Task: estimate the DFT-LDA result for Hg₂MgPbTe₄ (R3m).
Answer: average electron effective mass 0.10 m_0

Q: What does GGA-PBEsol give for Y6As2SbBi3 (C2/m) (-1.5% uniaxial strain along [100])?
A: The D(E) averaged from about 0.4 eV below to about 0.4 eV above E_F is 0.183 states/eV per atom, the strain-induced change in total energy is 2.817 meV atom⁻¹ and the applied uniaxial stress (σ > 0 for tension) is -2.088 GPa.

In experiments on unstrained MgNa4Se6Si2 (monoclinic, C2), the band gap is 2.85 eV.
Task: estimate the B1WC result for MgNa₄Se₆Si₂ (C2) (under uniaxial strain of -1% in the [100] direction).
Answer: computed lowest direct band-gap energy E_dir 3.812 eV

Q: What does r²SCAN give for Br₂O₂Se (P4/mmm)?
A: The volume per atom is 21.3 Å³ per atom.

Q: What does EAM (force field) give for CoNi4Ag3 (P4mm) (-1.5% biaxial strain in the (100) plane)?
A: The strain-induced change in total energy is 2.460 meV atom⁻¹ and the mean in-plane stress σ_∥ (positive = tensile) is -2.016 GPa.

Q: What does SevenNet-l3i5 (machine-learned potential) give for Mn₂Ni₃Pd₃ (Pmmm)?
A: The isotropic shear modulus μ (Hill approximation) is 67.61 GPa, the polycrystalline Young's modulus (Hill) is 175.8 GPa, the ν_VRH is 0.300, the longitudinal sound velocity v_l (polycrystalline) is 4.961 km/s, the transverse wave speed c_T in a polycrystalline solid is 2.653 km/s and the Θ_D (elastic) is 374.5 K.

Task: estimate the B3LYP result for C₂H₄Bi₄ (Cc).
Answer: computed lowest direct band-gap energy E_dir 1.549 eV

Task: estimate the PET-OMat-S (machine-learned potential) result for AgCo₂Sb₄ (R-3m).
Answer: C44 34.84 GPa, ν_VRH 0.352, longitudinal sound velocity v_l (polycrystalline) 3.873 km/s, transverse wave speed c_T in a polycrystalline solid 1.849 km/s and Θ_D (elastic) 226.0 K

Task: estimate the HSE result for Co₄MnNi₄ (I4/mmm).
Answer: D(E) averaged from about 0.2 eV below to about 0.2 eV above E_F 0.200 states/eV per atom, spin polarisation in the vicinity of the Fermi level 11.23 % and maximum site-projected spin moment 4.045 μ_B

Q: What does PET-OMat-S (machine-learned potential) give for ReV (Imma)?
A: The formation energy per atom is -0.32 eV/atom.

Task: estimate the HSE result for Hf₆Zn₇ (R-3m).
Answer: D(E) averaged from about 0.4 eV below to about 0.4 eV above E_F 0.591 states/eV per atom

Q: What does SCAN give for Ag₂Mg₃P₂Te (P4/mmm) (remark: doubtful: it includes the strain energy of another functional's geometry)?
A: The formation energy per atom is -0.35 eV/atom.